Calculations on ZnPd3 in Cmmm with TM yield an electronic DOS in a window of about ±0.2 eV centered on the Fermi energy of 0.834 states/eV per atom and an avg. Fermi velocity v_F of 3.826 10⁵ m/s.